Crystal & Space group & Case & Method & Remark & Result \\
\hline
single Sn atom on free-standing ML 1H-MoSe$_{2}$ with one empty Se column & - & - & rev-vdW-DF2 on r2SCAN+rVV10 geometries & the same calculation in r2SCAN+rVV10 missed its lab check & binding energy at the most stable site, relative to the free atom (positive = bound) 3.09 eV; saddle-point energy for passing through, measured from the free-atom limit -0.55 eV; energy at the most stable site relative to an adatom on the pristine sheet -1.98 eV; E$_{TS}$ for penetration vs. adatom on the pristine sheet 0.56 eV \\
one Ni atom on a free-standing graphene membrane with a H-terminated nanopore made by removing one six-membered ring, with 6 rim atoms bearing one H each & - & - & HSE06+rVV10 on r2SCAN+rVV10 geometries & the same calculation in r2SCAN+rVV10 missed its lab check & binding energy at the most stable site, relative to the free atom (positive = bound) 0.74 eV; saddle-point energy for passing through, measured from the free-atom limit 0.03 eV; energy at the most stable site relative to an adatom on the pristine sheet -0.18 eV; E$_{TS}$ for penetration vs. adatom on the pristine sheet 0.60 eV \\
Ru & P63/mmc & Al-C pair (Al on Ru's site and interstitial C), 96-site supercell, 4.51 Å apart, sharing 1 host neighbour, C beside 6 Ru & RPBE on rescaled r2SCAN geometries & not checked against measurements; the interaction reaches far, so further shells and periodic images may matter & E$_{bind}$ (> 0 attractive, < 0 repulsive) 0.085 eV \\
Mo & Im$\bar{3}$m & pair of substitutional titanium (replacing molybdenum) and interstitial carbon atoms, 1.93 Å pair in a 108-site cell, 4 host atoms common to both first shells, C–Mo coordination number 5 & PBEsol on rescaled r2SCAN geometries & not checked against measurements; the interaction reaches far, so further shells and periodic images may matter & E$_{bind}$ (> 0 attractive, < 0 repulsive) 0.272 eV \\